Computed values

compound & space group & theory & volume per atom [Å3/atom] \\
\hline
intermetallic Cu$_{3}$Ag & P4/mmm, tetragonal & DFT (r2SCAN) & 13 \\
intermetallic MoCrRhIr & Pmmm, orthorhombic & DFT (r2SCAN) & 14 \\
Fr2(O2)F6 & P1 & DFT (r2SCAN) & 21 \\
NaLiInF5 & C2/c & DFT (r2SCAN) & 14 \\